DFT results

N on Si's site near the interface of nitrided SiO2 on Si(001), in the silicon, 2.6 Å away from interface 1 by r²SCAN (remark: one site in one model; one charge is only metastable; includes a wider rearrangement of the stack; its rebonding leaves an atom further out short of a bond; the same calculation in HSE06 missed its lab check) -> energy of the +1/0 charge transition level above the valence-band maximum of silicon -0.03 eV
P_Si–H complex near the Si(001)/HfO<sub>2</sub> interface, 0.4 Å beneath the top (001) surface of Si in contact with HfO<sub>2</sub>, interface 1 by r²SCAN (remark: one site in one model; one charge is only metastable; the passivant doesn't stay bonded at the defect; includes a wider rearrangement of the stack; the same calculation in HSE06 missed its lab check) -> energy of the +2/+1 charge transition level above the valence-band maximum of silicon 0.86 eV, energy of the +1/0 charge transition level above the valence-band maximum of silicon -0.79 eV, energy of the 0/-1 charge transition level above the valence-band maximum of silicon 1.95 eV, energy of the -1/-2 charge transition level above the valence-band maximum of silicon -1.25 eV
a Si vacancy near the interface of HfSiO4 on Si(001), 1.8 Å into the Si from interface 1, the upper (001) face of Si against HfSiO4, at a site bonded to 4 Si by HISS (remark: one site in one model; the defect moves or rebonds away from this site; includes a wider rearrangement of the stack; not converged with the cell's size; the same calculation in HSE06 missed its lab check) -> energy of the 0/-2 charge transition level above the valence-band maximum of silicon 1.20 eV